Simulation summary

amorphous In-Ga-Zn oxide (In:Ga:Zn = 1:1:4), In atom (bonded to 5 O; 3.74 Å from the defect) at an O vacancy (charge +2; the missing O was bonded to 1 In, 1 Ga and 1 Zn; nearest metals In at 2.3 Å, Zn at 2.5 Å, Ga at 2.7 Å, In at 3.4 Å and In at 3.5 Å); LAK on r2SCAN geometries (remark: such values missed their lab check, which had only other elements; a learned potential made the glass); ¹¹⁵In C_Q -146 MHz
a-InGaZnO$_{4}$, Zn atom (neighbours O at 1.97, 1.99 and 2.00 Å; H at 1.63 Å; nearest metal Zn at 2.71 Å; 1.63 Å from the defect) at an O vacancy holding two H (charge +1; as two H on metals; the missing O was bonded to 1 Ga and 3 Zn; nearest metals Zn at 1.8 Å, Zn at 1.9 Å, Zn at 2.6 Å, Ga at 3.1 Å and In at 3.4 Å); r2SCAN (remark: a learned potential made the glass; the structure isn't a minimum in HSE06; this form is never the stable one in HSE06); s-orbital spin population in the atom's PAW sphere 0.008 electrons; on-site p spin magnetisation within the PAW radius 0.013 electrons; on-site d spin population (PAW sphere) 0.005 electrons
1T-HfS$_{2}$ monolayer, free-standing, with one top-side S point vacancy and one Co atom; r2SCAN+rVV10 (remark: not checked against measurements); energy barrier for penetration through the sheet from above, measured from the landing site 1.43 eV; energy barrier for penetration through the sheet from below, measured from the landing site 2.01 eV
cation-deficient wurtzite Al$_{0.75}$Sc$_{0.25}$N with 2.08% of cation sites vacant to compensate Zr on 6.25% of cation sites, single-domain (0001) epitaxial film, +1% biaxial strain, alloy modeled by one Al$_{32}$Sc$_{12}$Zr$_{3}$N$_{48}$ SQS; PBEsol (remark: not checked against measurements); piezoelectric stress coefficient e$_{33}$ 3.25 C/m²; piezoelectric stress coefficient e$_{31}$ -0.70 C/m²; piezoelectric stress coefficient e$_{15}$ -0.16 C/m²; piezoelectric stress constant e$_{31}$,f of a clamped thin film -3.09 C/m²
gas-phase dissociative ionization e⁻ + AlMe(OtBu) → Al(OtBu)⁺ + CH3 + 2 e⁻; PBE0-D3(BJ)//ωB97X-D3(BJ) (remark: not checked against measurements); thermodynamic threshold (T = 0 K) 9.87 eV
elemental silicon, B$_{\mathrm{Si}}$–C$_{\mathrm{i}}$ complex, charge 0, C2v symmetry, local vibrational mode: the highest of 4, mainly a stretch of C-B; r2SCAN; mode kinetic energy fraction on the defect B 0.50; mode kinetic energy fraction on the defect C 0.50; angular deviation from ⟨100⟩ of the motion of the boron atom in the defect 1 °
single Cu adatom at a close-packed step on Cu(100) with 50% Bi in the edge row, at every other site; r2SCAN+rVV10 (remark: the adatom is metastable, as it's lower once it enters or rearranges the surface; the added element's arrangement is assumed); distance to the nearest Cu atom at the step's foot 2.38 Å; Bader charge at the step's foot 0.01 e; absolute Hirshfeld spin moment at the foot of the step 0.00 μ_B
cyclo[CCCHCHCH] adsorbed on Al-terminated RuAl(100) precovered with 5.6 Cl per nm², 1.07 nm² surface supercell; rev-vdW-DF2 (remark: the layer rearranges into a higher form than its reference, and a lower one may exist; the search may have missed a lower arrangement of the layer); net charge of the adsorbed species by Bader analysis -2.06 e; adsorbate-induced work function change -0.12 eV; highest adsorbate normal-mode frequency (harmonic approximation) 3138 cm⁻¹
aqueous conversion of [RuO(HO2)(O2)(OH)(H2O)2] (octahedral, triplet, ligand bound by 2 O, protonated at O) to [RuO(HO2)(O2)(OH)(H2O)] (trigonal bipyramidal, triplet, ligand bound by 2 O, protonated at O), balanced by liquid water; ligand, in any protonation state: peroxide; ωB97M-V/SMD//B3LYP-D4 with 12 explicit outer waters and a learned potential's vibrations (remark: not checked against measurements; unsure by about 10 kJ/mol; a ligand is largely a radical, so the oxidation state is only formal); ΔG° at 25 °C 4.0 kJ mol⁻¹
Ru(cyclo[CCHCHCHCHCH])(chd) adsorbed on Ru(0001) precovered with 2.5 CN per nm², 1.59 nm² cell, chd: 1,3-cyclohexadiene; r2SCAN+rVV10//rev-vdW-DF2 (remark: the same calculation in rev-vdW-DF2 missed its lab check on clean surfaces); formation energy w.r.t. Ru(s) + CH$_{4}$(g) + H$_{2}$(g) 10.75 eV; adsorption energy penalty vs. the clean surface (positive = weaker binding) -0.67 eV
fluorite calcium difluoride, F$_{\mathrm{i}}$–H$_{\mathrm{i}}$ complex, charge-state-specific ground-state geometry; HSE06 (remark: not checked against measurements); relaxation volume ΔV$_{rel}$ of the 0 charge state 10.3 Å3; dE_f/dε for biaxial strain in the (001) plane, tension positive, q = 0 -79 meV/%; strain derivative of the defect formation energy for uniaxial stress along [110] (tensile strain positive), charge state 0, minimum over defect orientations -36 meV/%; maximum ∂E$_{form}$/∂ε over orientations, uniaxial tension along [110] with lateral relaxation, charge state 0 -5 meV/%
Rh3Te4 (space group C2/m), r2SCAN structure, axes b < c < a; PBEsol + Boltzmann transport with a constant mean free path (remark: the same calculation in r2SCAN missed its lab check); Hall carrier concentration n$_{H}$ at 295 K (from the magnitude of the mean R$_{H}$) 1.62 ×10²² cm⁻³; Hall mobility μ$_{H}$ at 295 K per nanometer of mean free path 1.86 cm2/V·s
monoclinic hafnium(IV) oxide (space group P2$_{1}$/c), vanadium-for-hafnium substitution, charge +1, defect conc. 1E20 cm-3, w/o free-carrier scattering; PBEsol (partly with r2SCAN force constants) + T-matrix and Boltzmann transport (remark: the same calculation in r2SCAN missed its lab check on dopants that give free carriers; the host's anharmonic force constants fit less well than usual); mode-averaged phonon scattering rate at 1.5 THz due solely to defect-induced mass disorder 0.56 ns⁻¹; mode-averaged phonon scattering rate at 2 THz due solely to defect-induced mass disorder 1.8 ns⁻¹; mode-averaged phonon scattering rate at 3 THz due solely to defect-induced mass disorder 10 ns⁻¹; mode-averaged phonon scattering rate at 4 THz due solely to defect-induced mass disorder 35 ns⁻¹; mode-averaged phonon scattering rate at 6 THz due solely to defect-induced mass disorder 49 ns⁻¹; mode-averaged phonon scattering rate at 8 THz due solely to defect-induced mass disorder 32 ns⁻¹
polar orthorhombic ZrO$_{2}$ (space group Pca2_1) with 6.25% of the cations replaced by In and 6.25% by Nb, fully relaxed, single Zr$_{28}$In$_{2}$Nb$_{2}$O$_{64}$ SQS; r2SCAN+rVV10; ECN(In) 6.5; average bond length of In 2.195 Å; ECN(Zr) 6.7; average bond length of Zr 2.145 Å; ECN(Nb) 6.4; average bond length of Nb 2.042 Å
β-Si$_{3}$N$_{4}$(0001) with a mixed termination of 6.0 NH$_{2}$ nm⁻² and 6.0 NH nm⁻², etch step (*N)2(*NH)GeF + HF(g) → (*N)2GeF2···*NH2 (HF adding across the Ge-N back bond (to *NH); Ge in place of the reacting Si atom), 1.50 nm² supercell; HSE06-D3(BJ)//r2SCAN+rVV10; theoretical gap between the highest occupied and lowest unoccupied levels of the thin slab before reaction, including surface states 4.38 eV; position of the slab's highest filled level prior to reaction, with the vacuum level set to zero -5.09 eV; pre-reaction lowest unoccupied energy level of the slab with respect to vacuum -0.70 eV; theoretical thin-slab energy gap at the reaction saddle point, taking surface states into account 4.63 eV; theoretical energy gap E$_{g}$ of the thin slab with its surface states after reaction, before product desorption 4.50 eV
amorphous In-Ga-Zn oxide (In:Ga:Zn = 1:3:2), O atom (bonded to 1 In, 1 Ga and 1 Zn; 3.40 Å from the defect) at interstitial H (charge -1; as a hydroxyl; nearest metals Zn at 2.4 Å, Zn at 2.5 Å, Ga at 2.5 Å, Zn at 2.8 Å and In at 3.1 Å); r2SCAN (remark: such values missed their lab check; a learned potential made the glass; metals trap two of the electrons, and in HSE06 such forms are almost never as stable as charge +1; includes a lasting rearrangement of the glass); ¹⁷O quadrupolar coupling constant C_Q 5.50 MHz; quadrupole asymmetry parameter η 0.14
gallium zinc oxide (amorphous, 2 Ga per 1 Zn), Zn atom (bonded to 4 O; 3.61 Å from the defect) at an O vacancy holding one H (charge +1; as H on metal; the missing O was bonded to 3 Ga; nearest metals Ga at 1.9 Å, Ga at 2.4 Å, Ga at 2.6 Å, Ga at 3.0 Å and Zn at 3.3 Å); r2SCAN (remark: not checked against measurements; a learned potential made the glass; includes a lasting rearrangement of the glass; without the cell's charged background, about 0.2 eV higher per unit of positive charge; with the core hole its sign may differ); initial-state ΔBE(Zn 1s) vs. the Zn mean in the defect-free film -0.13 eV; Zn 1s binding energy shift without final-state effects, relative to the same atom in the absence of the defect 0.08 eV
3C-carborundum, point defect Zr$_{\mathrm{C}}$, zero net charge, vacancy-interstitial-type complex with zirconium off-center, concentration 1x10^20 cm^-3; r2SCAN + T-matrix and Boltzmann transport (remark: this method missed its lab check); mode-averaged phonon scattering rate at 2 THz due solely to defect-induced mass disorder 0.63 ns⁻¹; mode-averaged phonon scattering rate at 3 THz due solely to defect-induced mass disorder 4.5 ns⁻¹; mode-averaged phonon scattering rate at 4 THz due solely to defect-induced mass disorder 26 ns⁻¹; mode-averaged phonon scattering rate at 6 THz due solely to defect-induced mass disorder 340 ns⁻¹; mode-averaged phonon scattering rate at 8 THz due solely to defect-induced mass disorder 100 ns⁻¹; mode-averaged phonon scattering rate at 12 THz due solely to defect-induced mass disorder 67 ns⁻¹
fluorinated α-Al$_{2}$O$_{3}$(0001), θ(F) = 10.2 nm⁻², reaction Al* + 3 F* + 3 HCOOH(g) → Al vacancy + Al(HCOO)3(g) + 3 HF(g) at a top Al atom (originally bonded to 3 F and 3 O), 1.37 nm² cell of a rebuilt version of the surface; RPBE//r2SCAN+rVV10 (remark: r2SCAN+rVV10 missed its lab check on which materials etch; the starting site has a lower form; the surface has many rebuilt forms, and lower ones may exist); overall reaction energy per removed atom 3.22 eV
CH3CH2CHC adsorbed on Si-terminated NbSi2(10-12); r2SCAN+rVV10//rev-vdW-DF2 (remark: the same calculation in rev-vdW-DF2 missed its lab check); formation energy w.r.t. CH$_{4}$(g) + H$_{2}$(g) 3.26 eV
an O vacancy near the interface of amorphous Al2O3 on amorphous In3GaZn2O8, 0.4 Å into the amorphous Al2O3 from interface 2; HSE06 (remark: one site in one model; a metastable level; includes a wider rearrangement of the stack; this method missed its lab check); (+1/0) charge transition level above the a-In$_{3}$GaZn$_{2}$O$_{8}$ VBM 2.00 eV
sublimation 1/2 Ga2(C5H8N3)2(Me)4(s) → GaC7H14N3(g) (C5H8N3 has SMILES C1CN2CC[N-]C2=N1), hypothetical molecular crystal isostructural with the Al analogue, space group P-1, 2 f.u. per primitive cell, ordered approximation to a disordered crystal; rev-vdW-DF2 (remark: this method missed its lab check on differences between like compounds; this functional's sublimation energies depend on the pseudopotentials); ΔE$_{sub}$ (static, no vibrations) 192.2 kJ mol⁻¹; sublimation enthalpy at 298 K from the static energy with a −2RT correction 187.3 kJ mol⁻¹
amorphous SiO$_{2}$ surface with OH at an areal density of 4.1 nm⁻², C atom (in a molecule with no bond to the surface; bonded to 3 H and C) of intact adsorbed SiMe3(OEt), adsorption density 0.69 nm⁻²; r2SCAN ΔSCF on r2SCAN+rVV10 geometries (remark: not checked against measurements; one small patch, and a learned potential made the glass; the surface is metastable, as it has a lower form); core-level C 1s binding-energy shift (relative to C bonded to 3 H and C in gaseous SiMe3(OEt)) -0.21 eV; initial-state part of the C 1s shift (relative to C bonded to 3 H and C in gaseous SiMe3(OEt)) 0.52 eV; final-state (screening) part of the C 1s shift (relative to C bonded to 3 H and C in gaseous SiMe3(OEt)) -0.73 eV
Si0.5Ge0.5(100)-(2×1), with one Cl on each dimer atom, SiHCl3 adsorbed, 1.22 nm² cell, gas at 10 Pa; transition-state theory on rev-vdW-DF2//r2SCAN+rVV10 (remark: not checked against measurements; one random arrangement of the alloy); log10 of the fractional coverage of physisorbed or chemisorbed intact molecules in equilibrium with the gas at 250 °C, not counting reactions -10.3
perovskite SrTiO3 with 1 Al for Ti and 1 interstitial H in 8 formula units, lowest arrangement found, stress-free, space group P1, pseudocubic axes a ≤ b ≤ c; PBEsol (remark: the same calculation in PBEsol on the r2SCAN+rVV10 structure missed its lab check); optical dielectric constant along the a axis 5.77; high-frequency dielectric constant along b 5.62; electronic (ion-clamped) permittivity along c 5.87
gaseous InEt2; PBE0-D3(BJ); d(In-C), centre to ligand 2.220 Å; IAO charge on the central In 0.57 e; QTAIM charge on the central In 0.73 e
dinickel silicide (space group Pnma), point defect O$_{\mathrm{i}}$, p(O$_{2}$) = 1 bar, compound formation neglected; RPBE on rescaled r2SCAN geometries (remark: not checked against measurements); base-10 logarithm of the solid solubility of oxygen at 100 °C in atoms per matrix atom -11.1; base-10 logarithm of the solid solubility of oxygen at 400 °C in atoms per matrix atom -8.3; base-10 logarithm of the solid solubility of oxygen at 800 °C in atoms per matrix atom -6.9
IrH(PF$_{3}$)$_{4}$(g) + 2 O$_{2}$(g) → Ir(s) + 4 POF$_{3}$(g) + (1/2) H$_{2}$(g); r2SCAN+rVV10//rev-vdW-DF2 (remark: this method missed its lab check, putting depositions too far uphill); electronic reaction energy ΔE$_{r}$ -9.47 eV; reaction free energy at 200 °C with each gas at 1 bar -10.30 eV; reaction free energy at 300 °C with each gas at 1 bar -10.46 eV; reaction free energy at 400 °C with each gas at 1 bar -10.61 eV
indium gallium oxide (amorphous, 1 In per 1 Ga), O atom (neighbours Ga at 1.87 Å (which has 4 O), Ga at 1.92 Å (4 O), In at 2.32 Å (6 O); 1.72 Å from the defect) at an O vacancy (charge +1; the missing O was bonded to 3 Ga; nearest metals Ga at 1.8 Å, Ga at 2.0 Å, Ga at 2.5 Å, In at 3.4 Å and Ga at 3.9 Å); LAK on r2SCAN geometries (remark: not checked against measurements; a learned potential made the glass; it may ionize in a larger cell; this form is never the stable one in HSE06); ¹⁷O Fermi contact term -100 MHz; ¹⁷O hyperfine tensor eigenvalue closest to zero -91.0 MHz; ¹⁷O HFC tensor principal value of intermediate magnitude -92.0 MHz; principal ¹⁷O hyperfine coupling constant of largest magnitude -119 MHz
[Au(H$_{2}$O)$_{4}$]³⁺(aq) + Br⁻(aq) ⇌ [AuBr(H$_{2}$O)$_{3}$]²⁺(aq) + H$_{2}$O; DLPNO-CCSD(T)/CBS//B3LYP-D4 plus ωB97M-V/SMD solvation with no outer waters (remark: the same calculation in ωB97M-V/SMD missed its lab check; the method's mean absolute error on like measurements is 9.5 log units); log K for binding at 25 °C 31.5
the gas-phase reaction ScBr3 → ScBr2 + Br; RPBE//PBE0-D3(BJ) (remark: not checked against measurements); molar enthalpy of reaction at 298 K 408.2 kJ mol⁻¹
amorphous oxide with a metal composition of In:Ga:Zn = 2:3:1, O atom (bonded to 1 In, 1 Ga and 1 Zn; 3.01 Å from the defect) at an O vacancy holding one H (charge -1; as H on metal; the missing O was bonded to 1 In, 2 Ga and 1 Zn; nearest metals Zn at 1.5 Å, Ga at 1.8 Å, Ga at 2.1 Å, Zn at 2.6 Å and In at 3.6 Å); LAK on r2SCAN geometries (remark: such values missed their lab check; a learned potential made the glass; metals trap two of the electrons, and in HSE06 such forms are almost never as stable as charge +1; the sign means little, as η is near 1); ¹⁷O quadrupolar coupling constant C_Q 4.12 MHz